Calculations on tricarbonyl(trimethylenemethane)ruthenium adsorbed on a full inhibitor layer of trichloro(propyl)silane (bound by Si(nPr)Cl3 + H* → SiC3H7Cl2* + HCl; 2.6 per nm²), less one molecule per cell, on amorphous Si<sub>3</sub>N<sub>4</sub> film surface with NH<sub>2</sub> and NH site densities of 4.3 and 4.3 nm⁻², respectively (1.16 nm² supercell) with rev-vdW-DF2//r2SCAN+rVV10 (remark: not checked against measurements; one patch of a glass that a learned potential made; the slab has a lower form) yield a molecular adsorption energy (negative if bound) of -0.44 eV.
Calculations on Si2Cl6 adsorbed on a full inhibitor layer of (dimethylamino)trimethylsilane (bound by SiMe3(NMe2) → SiC5H14N* + ½ H2; 2.0 per nm²) on clean (110) surface of tungsten (1.48 nm² supercell) with rev-vdW-DF2//r2SCAN+rVV10 (remark: not checked against measurements; it binds more strongly between the inhibitors) yield a molecular adsorption energy (negative if bound) of -0.43 eV.